Compound; Space group; Method; Calculated lowest direct band-gap energy E_dir [eV]
HfWO5; No. 8; DFT (PBEsol); 0.888
PSiF7; No. 2; B3LYP; 5.581